Computed values

r²SCAN+rVV10 run on (10-1) NiRhBi4 surface (P2/m), spin-paired calculation finished: E_vac − E_F = 4.1 eV
r2SCAN meta-GGA run on (130) YPdIn2 surface (Cmcm) finished: E_vac − E_F = 3.8 eV
r2SCAN meta-GGA run on (110) PtIrO4 surface (Cmmm) finished: E_vac − E_F = 6.8 eV
r2SCAN meta-GGA run on (110) antiperovskite La3AlN surface finished: E_vac − E_F = 2.1 eV